Calculated properties

Formula & Case & Theory & Remark & Number density of defects degrading the 300 K lattice thermal conductivity by 10% [cm⁻³] & Number density of defects degrading the 300 K lattice thermal conductivity by 50% [cm⁻³] \\
\hline
3C-carborundum & Pt$_\text{C}$ center, charge +2, no free-carrier scattering & PBEsol (partly with r2SCAN force constants) + T-matrix and Boltzmann transport & the same calculation in r2SCAN missed its lab check on dopants that give free carriers; the defect's scattering is probably a little low; from a small supercell, whose images affect the defect strongly & 3.1e+18 & 4.2e+19 \\